First-principles data

| Compound | Space group | Case | Method | Result | experiment |
|---|---|---|---|---|---|
| monoclinic NiZr2P | P21/m | - | PBE | volume 16.8 Å³/atom | - |
| monoclinic HfO2 | P21/c | (001) surface, 7.9 Å film | PBEsol | electron affinity 3.00 eV | HfO2 (phase not stated): electron affinity 2.5 eV |
| tetragonal GeSn2N4 | I-42d | - | LDA | mean electron effective mass 0.15 m_e | - |
| monoclinic ZrHfSe2Te2 | Cm | - | PBE+D3(BJ) | lattice constant a 14.29 Å; lattice constant b 3.792 Å; lattice constant c 6.579 Å; density 7.161 g/cm³; mean distance to the nearest neighbour 2.734 Å; β of the conventional cell 117.3 ° | - |
| monoclinic ZrHfS3Se | Pm | nanosheet, 1 layer thick | PBE0@PBE | electron affinity 4.46 eV | - |
| rhombohedral ordered MgS0.5Se0.5 | R3m | (11-20) surface, 14.2 Å thick film | PBE | electron affinity 3.54 eV | - |
| rhombohedral BeGeAs2 | R3m | - | PBEsol | density of states within about 0.4 eV of the Fermi level 0.074 states/eV per atom | - |
| monoclinic Na2Sb2TeSe3 | Pm | - | MACE-MPA-0+D3(BJ) (machine-learned potential) | bulk modulus 37 GPa | - |